Crystal, Symmetry, System, Method, Net moment [μB per atom]
Ni₃Cu(100) surface, Imm2, 3.7 Å thin film, r2SCAN, 0.6